{"formula": "a-InGaZnO4 at a low density of 5.24 g/cm³", "case": "In atom (neighbours O at 2.09, 2.15, 2.17 and 2.19 Å; nearest metal Zn at 2.91 Å; 2.23 Å from the defect) at an O vacancy (charge +1; the missing O was bonded to 1 In, 1 Ga and 1 Zn; nearest metals Ga at 1.7 Å, In at 2.2 Å, Zn at 3.0 Å, Zn at 3.4 Å and Zn at 3.8 Å)", "xc": "HSE06 on r2SCAN geometries", "remark": "a learned potential made the glass; this form is never the stable one in HSE06", "integrated s spin density within the atom's PAW sphere [electrons]": 0.021, "np↑ − np↓ within the atomic PAW sphere [electrons]": 0.032, "d-orbital spin population in the atom's PAW sphere [electrons]": 0.013}